Computed values

Bi2Au3Na2Rb (R-3m, no. 166); r2SCAN+rVV10; shear modulus G: 15 GPa; modulus of elasticity in tension: 38 GPa
Ni4LaSi (Cmmm, no. 65); DFT-LDA; density ρ: 8.27 g/cc; energy above the convex hull of competing phases: -25 meV atom⁻¹; DOS at the Fermi level: 0.67 per eV per atom
full-Heusler SnZrCo2, double counting: fixed, kelvin: 600; r2SCAN+DMFT at 600 K with a fixed double counting; share of the density of states projected onto magnetic ions at the poorer gap edge in dynamical mean-field theory (0 if there is no gap or a wide band sets it): 0.00 %
antifluorite K2Se (Fm-3m); r2SCAN+rVV10; theoretical energy band gap: 2.5 eV
CoZr3As2 (Pnma, no. 62); r2SCAN meta-GGA; atomic volume: 18 Å³ per atom
Be2GeSiN4 (Pc, no. 7), (0 1 0)-oriented surface; r2SCAN meta-GGA; surface energy: 2.3 J/m²
Mo3CrIn17O36 (P1, no. 1); r2SCAN meta-GGA; E_f: -1.9 eV/atom
NbLuBa2O6 (Fm-3m, no. 225); r2SCAN meta-GGA; atomic volume: 15 Å³ per atom
In2AgAsS2 (I-4m2, no. 119); G0W0@r2SCAN (with r2SCAN's spin-orbit coupling added); theoretical min. direct gap (G0W0, incl. SOC): 0.67 eV; theoretical energy of the minimum direct gap above E_g in G₀W₀ with SO coupling: 0.00 eV
Pt3Zr7 (P63mc, no. 186); r2SCAN meta-GGA; E_f: -0.7 eV/atom
Bi3Y12AsO28 (C2/m, no. 12); r2SCANh; atomic volume: 13 Å³ per atom
orthorhombic perovskite ScLaO3; r2SCAN meta-GGA; equilibrium crystal shape (ECS) elongation: 1.02; Wulff shape flatness: 1.02; fraction of the Wulff shape covered by the predominant {hkl} family: 59 %; average surface energy of the equilibrium crystal shape: 1.28 J/m²; 5 nm particle formation energy: -3.696 eV/atom; equilibrium morphology sphericity: 0.932
YMoC2 (Pnma), (100) surface; r2SCAN meta-GGA; surface energy: 2.1 J/m²
Ni2ZrSrAs2 (P63/mmc, no. 194); r2SCAN meta-GGA; atomic volume: 19 Å³ per atom
ferroelectric orthorhombic ZrO2, Sc dopant on a Zr site; derived from HSE06, and from the study of a defect (r2SCAN, against HSE06's band edges); distance from the dopant's acceptor transition level to the nearer of the VBM and CBM: 0.94 eV
Zr2PbO2 (I4/mmm, no. 139), (1 0 5)-oriented surface; r2SCAN meta-GGA; work function φ: 4.1 eV
Au5Pd7 (C2/m, no. 12); r2SCAN meta-GGA; E_f: -0.1 eV/atom
Bi3InTa4O16 (P1); r2SCAN+rVV10; E_f: -2.5 eV/atom
PdNbTi2 (Fm-3m, no. 225); r2SCAN meta-GGA; shear modulus G: 54 GPa; modulus of elasticity in tension: 145 GPa
In3HfMg2 (P4/mmm, no. 123), (1 1 0)-oriented surface; r2SCAN meta-GGA; surface energy: 0.9 J/m²
SmPt2Cu3 (P6/mmm), (11-20) surface; r2SCAN meta-GGA; surface energy: 1.6 J/m²
Zn2HgS3 (Cc, no. 9); HSE06 with spin-orbit coupling where it matters, averaged at 300 K, over all directions; avg. m_h* at the HSE06 level: 0.84 m_e
Zr2SiAsSe2 (P-4m2, no. 115); r2SCAN meta-GGA; E_f: -1.2 eV/atom
ZnNd2BaO5 (I4/mcm, no. 140); HSE06 with spin-orbit coupling where it matters, over all directions (remark: without spin-orbit coupling); conduction-band effective mass: 0.75 m_e